Calculated properties

Task: estimate the HSE06 result for defect complex of an oxygen vacancy and an added nitrogen atom near the a-HfO₂/a-In₃GaZn₂O₈ heterointerface (0.5 Å deep in a-In₃GaZn₂O₈, measured from interface 1) (remark: one site in one model; a lower structure may be missing; the passivant doesn't stay bonded at the defect; includes a wider rearrangement of the stack; not checked against measurements).
Answer: DFT reaction energy of passivation against N₂ molecules, E_F at mid-gap in amorphous In₃GaZn₂O₈ (negative values exothermic) 0.26 eV and ΔE of the reaction defect + NH₃ → passivated defect + 3/2 H₂ at E_F = midgap of amorphous In₃GaZn₂O₈ (ΔE < 0 exothermic) 1.37 eV